First-principles data

DFT-r2SCAN predicts that β-phase Ga2O3 (C2/m) doped on Ga sites to Ta/(Ta + Ga) = 2.5 at.% (9.5×10²⁰ Ta atoms/cm³) (periodic array of neutral dopants, site beside 6 O, at the undoped r2SCAN lattice, site symmetry m, no spin-orbit coupling) (remark: not checked against measurements) has a Fermi level above the conduction band edge (undoped host with as many electrons in jellium) of 1.046 eV.
TASK on r2SCAN geometries gives hexagonal InN (P63mc) in which Sn substitutes for 2.78% of the In (dopant concentration 8.9×10²⁰ cm⁻³) (periodic array of neutral dopants, at the undoped r2SCAN lattice, no spin-orbit coupling) (remark: not checked against measurements) a Fermi level above the conduction band edge of 1.540 eV.
DFT-r2SCAN gives cubic SrTiO3 (Pm-3m) containing 6.2×10²⁰ cm⁻³ substitutional La on Sr sites (3.7% site fraction) (periodic array of neutral dopants, at the undoped r2SCAN lattice, no spin-orbit coupling) (remark: not checked against measurements; forms that distort the whole host were lower) a Fermi level above the conduction band edge of 0.111 eV.
DFT-r2SCAN predicts that Cl-doped GaN (P63mc, 2.78% of N sites substituted, 1.2×10²¹ cm⁻³) (periodic array of neutral dopants, at the undoped r2SCAN lattice, no spin-orbit coupling) (remark: not checked against measurements) has a Fermi level above the conduction band edge (undoped host with as many electrons in jellium) of 1.808 eV.